Computed values

With r²SCAN, we obtain for Ca2SrBa3 (space group P4/mmm, no. 123) a theoretical band gap of 0.00 eV. With HSE06, we obtain for a neutral Cu-on-Ag antisite in AgCuZn2 (space group I-4m2) (36-atom cell) an electronic density of states near the Fermi level (within about 0.4 eV) of 0.178 states/eV per atom. With PET-OMAD-S (machine-learned potential), we obtain for a neutral In interstitial in Y3PtAuAgIn3 (space group P3) (27-atom cell, from the pure elements) a formation energy E_f of 2.38 eV. Calculations on a Pt-on-Pd substitution (Pt_Pd) in Ni6PdW (space group P4/mmm, no. 123) (site fraction 1/4) with r²SCAN yield a substitution energy E_sub of -0.37 eV. Calculations on AgBSe2 (space group P-1) with N12-SX yield a theoretical band gap of 1.84 eV. With PBEsol, we obtain for a (010) slab of Au5Sc (space group C2/m, no. 12) (slab thickness = 6.1 Å) a mean NN distance of 2.828 Å, a film thickness t from the outermost nuclear positions of 4.010 Å and a minimum nearest-neighbour distance of 2.809 Å. With HSE06, we obtain for Al4CO4 (space group Cmc21) a theoretical width of the largest electronic gap close to EF of 5.185 eV and a theoretical ε(lowest unoccupied) − ε(highest occupied) of 5.185 eV. Calculations on a neutral Pb monovacancy (V_Pb) (site 1 of 6) in Pb2SSe (space group Pm, no. 6) (24-atom simulation cell, with respect to the elemental phases) with PBEsol (remark: doubtful) yield a formation energy E_f of 2.22 eV. Calculations on Al3NiCo2 (space group P4/mmm, no. 123) with r²SCAN yield an a of 2.829 Å and a lattice constant c of 8.565 Å. With PBEsol, we obtain for a Ge-on-Ga substitution (Ge_Ga) (8-fold site) in Ga3PdPt4La2 (space group C222, no. 21) (site fraction 1/9) (remark: doubtful: it relaxed to a cell whose proportions differ from the given one's by over 8%) a substitution energy E_sub of 0.15 eV. With r²SCAN, we obtain for a (100) slab of Au5Ni (space group C2/m, no. 12) (slab thickness = 8.7 Å) a γ_surf of 0.98 J/m2. With PBEsol, we obtain for a (10-10) slab of Cu3La2Si (space group P63/mmc, no. 194) (slab thickness = 9.5 Å) a γ_surf of 1.09 J/m2. With MACE-MPA-0 (machine-learned potential), we obtain for SiGe (space group Cm) a ΔEf of 0.01 eV per atom. With r²SCAN, we obtain for SrCsSb (space group P4/nmm, no. 129) a bulk modulus K of 16 GPa. Calculations on Al5TaTi4 (space group P2/m, no. 10) with HSE06 yield an electronic density of states near the Fermi level (within about 0.4 eV) of 0.527 states/eV per atom. Calculations on a Mg-on-Ga substitution (Mg_Ga) (next to 1 As and 3 P) in Al2GaPAs2 (space group P3m1, no. 156) (site fraction 1/8) with r²SCAN yield a theoretical width of the largest electronic gap close to EF of 1.697 eV and a theoretical ε(lowest unoccupied) − ε(highest occupied) of 0.000 eV. Calculations on a neutral N interstitial in LaCoNi (space group P-6m2) (24-atom cell) with HSE06 yield a spin polarization near the Fermi level of -21.06 %, a total spin magnetic moment of the cell of 13.37 Bohr magnetons and a largest atomic spin magnetic moment of 2.008 Bohr magnetons. Calculations on a (11-20) slab of Pd2HfP2 (space group P-3m1, no. 164) (slab thickness = 7.8 Å) with optB88-vdW yield a theoretical band gap of 0.00 eV. With PET-MAD-S 1.6 (machine-learned potential), we obtain for IrRhZn4Si2 (space group P-6m2) a polycrystalline shear modulus in the Voigt-Reuss-Hill approximation of 49.70 GPa, a VRH-averaged elastic modulus E of 133.6 GPa, a second-order elastic constant C11 of 238.2 GPa, a second-order elastic constant C12 of 163.7 GPa, a second-order elastic constant C13 of 73.37 GPa and a second-order elastic constant C33 of 212.1 GPa. Calculations on Al6AuCuLa6Si4 (space group P-62m, no. 189) with HSE06 yield an electronic density of states near the Fermi level (within about 0.4 eV) of 0.351 states/eV per atom. With HSE06, we obtain for a (11-20) slab of Pb2K2AsSb (space group P3m1, no. 156) (slab thickness = 4.4 Å) a theoretical min. direct gap of 1.179 eV. With r²SCAN, we obtain for ZnBa2Si2SO6 (space group P1, no. 1) (distant dopant pair) a pair interaction energy E_int (negative values indicate attraction) of 0.457 eV. Calculations on a Ge-on-Si substitution (Ge_Si) in PdCoSi (space group P4/nmm, no. 129) (site fraction 1/8) with LDA yield an electronic density of states near the Fermi level (within about 0.4 eV) of 0.878 states/eV per atom. With PBEsol, we obtain for Cu4Mg2Si2S2SbTe5 (space group P1, no. 1) (two solute atoms near each other) (remark: doubtful) a pair interaction energy E_int (negative values indicate attraction) of -0.245 eV.